DFT results

At the r2SCAN level, BaB2PbO6 [R-3] shows a formation energy from the elements of -2.36 eV/atom.